Computed values

crystal  space group  system  functional  remark  bulk modulus [GPa]
HgGe2SnSe4  Cmmm  -  PET-OMat-S (machine-learned potential)  -  53
CdCu3Pd  C2/c, no. 15  -  MACE-MPA-0 (machine-learned potential)  -  120
Au3BiTe4  I4/mmm, no. 139  -  PET-MAD-S 1.6 (machine-learned potential)  -  62
Ga5N4P  R3m, no. 160  -  PET-MAD-S 1.6 (machine-learned potential)  -  153
C4GeNb2Ti  P3m1, no. 156  -  MACE-MPA-0 (machine-learned potential)  -  154
MnN  I4/mmm, no. 139  -  BEEF-vdW  -  194
Al4CoCu2Ta  P4/mmm, no. 123  -  MACE-MPA-0 (machine-learned potential)  doubtful: it relaxed to a cell whose proportions differ from the given one's by over 8%  151
GaGeSc  Cmcm, no. 63  on the lattice of ScSiGe  PBEsol  -  101
ORa  P63mc, no. 186  -  HSEsol  -  28
In2Se  P-3m1, no. 164  -  r²SCAN  -  29
LiTaTe2  P63/mmc  -  SevenNet-0 (machine-learned potential)  -  50
Al4Ga2LaZn  P4/mmm, no. 123  -  MACE-MPA-0 (machine-learned potential)  -  69
B2Cr2Pd  Immm, no. 71  -  MACE-MPA-0 (machine-learned potential)  not the ground state; doubtful: the cell is unstable against strain in DFT  223
LuSi2Zr  Amm2, no. 38  on the lattice of YLuSi2  PBEsol  -  78
Al3As3InSb  Pmm2, no. 25  -  PBEsol  -  63
Pd2PtTl  P4/mmm, no. 123  -  PET-OMat-S (machine-learned potential)  -  145
Bi4Se3  C2/m, no. 12  -  PET-OMat-S (machine-learned potential)  -  17
Bi2CaLi2Na2  R-3m, no. 166  -  r²SCAN  -  27
SiSn  P-4m2  -  PET-OMat-S (machine-learned potential)  -  53
Cu6GaPt  P-6m2, no. 187  -  PET-OMat-S (machine-learned potential)  -  144
AgZn5  P-62m  -  SOGGA  -  110
HfTaTe6Zr  Cm, no. 8  -  rVV10  -  32
Cd3Hg3Se5Te  P3m1, no. 156  -  MACE-MPA-0 (machine-learned potential)  -  38
Cl6GaRu  R-3, no. 148  -  PBEsol  -  43
NbS6Sn2  C2/m, no. 12  on the lattice of VSn2S6  r2SCAN+D3(BJ)  -  44
Mn4Fe2GeSi  P-4m2  -  MACE-MPA-0 (machine-learned potential)  -  147
AuZn5  P-62m, no. 189  -  PET-OMat-S (machine-learned potential)  -  76
CrWZr10  P-1, no. 2  -  PET-OMat-S (machine-learned potential)  -  85
AlBGa3Sb5  R3m, no. 160  -  PET-OMAD-S (machine-learned potential)  -  55
CeAgCd2  Pm-3m  -  SevenNet-0 (machine-learned potential)  -  55
BiNaRb2  P63/mmc, no. 194  -  PBEsol  -  12
SrCuCd2F8  Cmmm  -  MACE-MPA-0 (machine-learned potential)  -  59